DFT results

According to r2SCAN+rVV10, the reaction Si-H* + GaMe3 → Si-GaMe2* + CH4 (ligand exchange on a hydrogen-ended surface) on 2×1-reconstructed Si(100) with each dimer atom terminated by one H (1.18 nm² surface cell) has a length of the new Ga-Si bond in the product of 2.40 Å.